GaNV2 MAX phase was studied in r²SCAN, where its maximum local moment m_max equals 0.82 μ_B, its saturation magnetisation μ_0M_s equals 0.00 T, its magnitude of the spin polarization at the Fermi level equals 0.00 % and its energy of the lowest non-ferromagnetic order relative to the ferromagnetic state equals -12 meV per magnetic atom. Within r²SCAN, V6O11 [P-1] is found to have a ρ of 4.72 g/cm³, an energy relative to the most stable decomposition products of 0 meV atom⁻¹, a cohesive energy of 6.15 eV/atom and a DOS at E_F of 0.27 per eV per atom.